When a surface O atom (bonded to 2 In, and to Hf of the adsorbate; 0.4 Å below the adsorbate-free surface's top heavy atom) beside reacted Hf(NMe2)4 (turned into C8H25HfN4 (with H from the slab, on In and O)) on hydroxylated cubic bixbyite In₂O₃(111) (3.4 bridging OH/nm²) (coverage 0.56 per nm²) is calculated with HSE06 ΔSCF on r2SCAN+rVV10 geometries (remark: its lab check passed, but had no case like this; other products may be lower), the O 1s BE (vs. E_vac of the adsorbate-free surface, one-point calibration to experiment) is 533.74 eV and the ΔBE(O 1s) vs. the substrate peak is -0.08 eV.